{"formula": "acetone adsorbed on amorphous SiO2 with 4.1 OH per nm²", "case": "coverage 0.69 per nm², intact", "xc": "HSE06-D3//r²SCAN+rVV10", "remark": "the same calculation in r2SCAN+rVV10 missed its lab check; one small patch, and a learned potential made the glass; the surface is metastable, as it has a lower form; at best metastable, as a reacted form is lower in r2SCAN+rVV10", "adsorption energy, defined as E(adsorbate/surface) − E(surface) − E(free adsorbate) [eV]": -1.21}